Computed values

MgCdSe2 (space group Pmc21) by PET-OMAD-S+D3(BJ) (machine-learned potential) → mean phonon thermal conductivity κph at a temperature of 300 K 3.183 W/mK, direction-averaged lattice contribution to the thermal conductivity at room temperature with every element isotopically pure 3.241 W/mK
C4Si3Ti (space group R3m), at 8 GPa by PET-MAD-S 1.6 (machine-learned potential) → mean phonon thermal conductivity κph at a temperature of 300 K 198.2 W/mK, lattice thermal conductivity perpendicular to the c axis at room temperature 254.0 W/mK, direction-averaged lattice contribution to the thermal conductivity at room temperature with every element isotopically pure 232.0 W/mK
SiSn (space group R-3m) by r²SCAN (remark: doubtful; metallic, and in good metals electrons carry most of the heat; the lattice part leaves out scattering by electrons, so may be too high) → mean phonon thermal conductivity κph at a temperature of 300 K 14.89 W/mK, lattice thermal conductivity in the c direction at room temperature 10.31 W/mK, direction-averaged lattice contribution to the thermal conductivity at room temperature with every element isotopically pure 15.50 W/mK
In3AlN4 (space group R3m) by PET-OMAD-S (machine-learned potential) → mean phonon thermal conductivity κph at a temperature of 300 K 48.04 W/mK, lattice thermal conductivity perpendicular to the c axis at room temperature 54.28 W/mK, direction-averaged lattice contribution to the thermal conductivity at room temperature with every element isotopically pure 48.37 W/mK
Al5As2P2Sb (space group Imm2), at 2 GPa by PET-OMAD-S (machine-learned potential) → mean phonon thermal conductivity κph at a temperature of 300 K 22.38 W/mK, direction-averaged lattice contribution to the thermal conductivity at room temperature with every element isotopically pure 22.51 W/mK
CdHgSe2 (space group P3m1), 3 + 3 superlattice by PET-OMAD-S (machine-learned potential) → mean phonon thermal conductivity κph at a temperature of 300 K 0.815 W/mK, lattice thermal conductivity perpendicular to the c axis at room temperature 0.914 W/mK, lattice thermal conductivity in the c direction at room temperature 0.617 W/mK, direction-averaged lattice contribution to the thermal conductivity at room temperature with every element isotopically pure 0.820 W/mK
CdS (space group P42/mnm) by r²SCAN (remark: doubtful) → mean phonon thermal conductivity κph at a temperature of 300 K 6.162 W/mK, lattice thermal conductivity perpendicular to the c axis at room temperature 5.574 W/mK, direction-averaged lattice contribution to the thermal conductivity at room temperature with every element isotopically pure 6.307 W/mK [experimental value: CdS (greenockite, P63mc): thermal conductivity 14 W/(m K) (in the basal plane); CdS (phase not stated): thermal conductivity 0.16 W/(cm K) (300 K, lattice part)]
rhombohedral Al4C3, -1% biaxial strain in the (10-10) plane by PET-OMAD-S (machine-learned potential) → mean phonon thermal conductivity κph at a temperature of 300 K 22.02 W/mK, lattice thermal conductivity perpendicular to the c axis at room temperature 24.28 W/mK, lattice thermal conductivity in the c direction at room temperature 17.52 W/mK, direction-averaged lattice contribution to the thermal conductivity at room temperature with every element isotopically pure 22.07 W/mK
chalcopyrite CuInSe2 (space group I-42d) by PET-OMat-S (machine-learned potential) → mean phonon thermal conductivity κph at a temperature of 300 K 5.511 W/mK, lattice thermal conductivity perpendicular to the c axis at room temperature 5.563 W/mK, lattice thermal conductivity in the c direction at room temperature 5.407 W/mK, direction-averaged lattice contribution to the thermal conductivity at room temperature with every element isotopically pure 5.537 W/mK [experimental value: thermal conductivity 3.7 W/(m K) (298 K), thermal conductivity 0.086 W/(cm K), or 8.6 W/(m K) (chalcopyrite)]
spinel CdIn2O4 by GGA-PBEsol → mean phonon thermal conductivity κph at a temperature of 300 K 15.26 W/mK, direction-averaged lattice contribution to the thermal conductivity at room temperature with every element isotopically pure 15.37 W/mK
BaPtF (space group R-3m) by r²SCAN → mean phonon thermal conductivity κph at a temperature of 300 K 6.324 W/mK, lattice thermal conductivity perpendicular to the c axis at room temperature 8.115 W/mK, lattice thermal conductivity in the c direction at room temperature 2.741 W/mK, direction-averaged lattice contribution to the thermal conductivity at room temperature with every element isotopically pure 6.352 W/mK
AlBaNbO6Sr (space group F-43m) by GGA-PBEsol (remark: doubtful: two programs disagree under PBEsol) → mean phonon thermal conductivity κph at a temperature of 300 K 7.004 W/mK, direction-averaged lattice contribution to the thermal conductivity at room temperature with every element isotopically pure 7.019 W/mK
MgO2Zn (space group C2/m) by PET-MAD-S 1.6 (machine-learned potential) → mean phonon thermal conductivity κph at a temperature of 300 K 8.920 W/mK, direction-averaged lattice contribution to the thermal conductivity at room temperature with every element isotopically pure 9.063 W/mK
Hf2O8SiTi (space group I-4m2), at 6 GPa by PET-OMat-S+D3(BJ) (machine-learned potential) → mean phonon thermal conductivity κph at a temperature of 300 K 5.113 W/mK, lattice thermal conductivity perpendicular to the c axis at room temperature 4.878 W/mK, lattice thermal conductivity in the c direction at room temperature 5.584 W/mK, direction-averaged lattice contribution to the thermal conductivity at room temperature with every element isotopically pure 5.127 W/mK
Al2SbAs (space group P-4m2), 2 + 2 superlattice by GGA-PBEsol → mean phonon thermal conductivity κph at a temperature of 300 K 25.99 W/mK, lattice thermal conductivity perpendicular to the c axis at room temperature 29.00 W/mK, lattice thermal conductivity in the c direction at room temperature 19.96 W/mK, direction-averaged lattice contribution to the thermal conductivity at room temperature with every element isotopically pure 26.27 W/mK
B4P3Sb (space group Amm2), +1.5% uniaxial strain along [001] by PET-MAD-S 1.6 (machine-learned potential) → mean phonon thermal conductivity κph at a temperature of 300 K 157.5 W/mK, direction-averaged lattice contribution to the thermal conductivity at room temperature with every element isotopically pure 178.3 W/mK
S4SnZr (space group P3m1), 1 + 1 superlattice by r²SCAN+D3(BJ) → mean phonon thermal conductivity κph at a temperature of 300 K 11.07 W/mK, lattice thermal conductivity perpendicular to the c axis at room temperature 15.66 W/mK, lattice thermal conductivity in the c direction at room temperature 1.892 W/mK, direction-averaged lattice contribution to the thermal conductivity at room temperature with every element isotopically pure 11.30 W/mK
inverse spinel Mg2O4Sn (space group Imma) by PET-OMat-S (machine-learned potential) → mean phonon thermal conductivity κph at a temperature of 300 K 18.91 W/mK, direction-averaged lattice contribution to the thermal conductivity at room temperature with every element isotopically pure 19.65 W/mK
8H-CSi, at 2.5 GPa by PET-OMat-S (machine-learned potential) → mean phonon thermal conductivity κph at a temperature of 300 K 338.7 W/mK, lattice thermal conductivity perpendicular to the c axis at room temperature 386.8 W/mK, lattice thermal conductivity in the c direction at room temperature 242.6 W/mK, direction-averaged lattice contribution to the thermal conductivity at room temperature with every element isotopically pure 381.9 W/mK [experimental value: CSi (4H, P63mc) at ambient pressure: thermal conductivity 345 W/(m K) (single crystal, along c, 300 K, semi-insulating); CSi (6H, P63mc): thermal conductivity 4.9 W/(cm K) (293 K, doping 1e17 cm-3), thermal conductivity 4.9 W/(cm K) (single crystal, in the basal plane, 300 K, n-type, N impurity 1e17 per cm3, longitudinal heat flow)]
AsB2Sb (space group R3m) by PET-MAD-S 1.6 (machine-learned potential) → mean phonon thermal conductivity κph at a temperature of 300 K 254.0 W/mK, lattice thermal conductivity perpendicular to the c axis at room temperature 301.6 W/mK, lattice thermal conductivity in the c direction at room temperature 158.8 W/mK, direction-averaged lattice contribution to the thermal conductivity at room temperature with every element isotopically pure 312.7 W/mK
MoN2 (space group P-6m2), at 2.5 GPa by PET-MAD-S 1.6 (machine-learned potential) → mean phonon thermal conductivity κph at a temperature of 300 K 205.1 W/mK, lattice thermal conductivity perpendicular to the c axis at room temperature 200.1 W/mK, lattice thermal conductivity in the c direction at room temperature 215.2 W/mK, direction-averaged lattice contribution to the thermal conductivity at room temperature with every element isotopically pure 281.6 W/mK
Al2AsP (space group Pmc21), +1.5% uniaxial strain along [100] by PET-OMat-S (machine-learned potential) → mean phonon thermal conductivity κph at a temperature of 300 K 38.84 W/mK, direction-averaged lattice contribution to the thermal conductivity at room temperature with every element isotopically pure 38.84 W/mK
Ga3AlN4 (space group P-43m) by PET-OMat-S (machine-learned potential) → mean phonon thermal conductivity κph at a temperature of 300 K 108.5 W/mK, direction-averaged lattice contribution to the thermal conductivity at room temperature with every element isotopically pure 119.2 W/mK
α-GaN by PET-MAD-S 1.6 (machine-learned potential) → mean phonon thermal conductivity κph at a temperature of 300 K 216.3 W/mK, lattice thermal conductivity perpendicular to the c axis at room temperature 215.6 W/mK, lattice thermal conductivity in the c direction at room temperature 217.8 W/mK, direction-averaged lattice contribution to the thermal conductivity at room temperature with every element isotopically pure 294.4 W/mK [experimental value: thermal conductivity 2.2 W/(cm K) (wurtzite, 300 K), thermal conductivity 2 W/(cm K) (single crystal, 1e+18 carriers per cm³, in the basal plane, 298 K, n-type, laser flash), thermal conductivity 200 W/(m K) (along c)]